Compound	Symmetry	Theory	Bulk modulus [GPa]
Zn2Fe7O12	No. 12	r2SCAN+U	191